Simulation summary

α-cristobalite SiO2(101) slab bearing 4.9 single silanols (≡Si-OH) per square nanometer of surface, band of the antisymmetric deformation of CH3 bonded to C (mixed with the scissor of CH2 bonded to C and N; 4 modes per cell) at the reacting site after the step O-H* + SiMe3(NEt2) → O-SiMe2(NEt2)* + CH4, 1.6 nm² per periodic cell; r²SCAN+rVV10 (remark: such values missed their lab check in r2SCAN+rVV10; the product may have lower forms); intensity-weighted harmonic frequency ΣI_iω_i/ΣI_i: 1480 cm-1; harmonic frequency with H replaced by D: 1066 cm-1
bare Ru(0001), band of the antisymmetric deformation of CH3 bonded to O (2 modes per cell) at the reacting site before the step OMe* → O* + CH3* (earlier: OMe is adsorbed alone), 1.0 nm² cell; PBEsol (remark: such values missed their lab check in r2SCAN+rVV10); intensity-weighted harmonic frequency ΣI_iω_i/ΣI_i: 1400 cm-1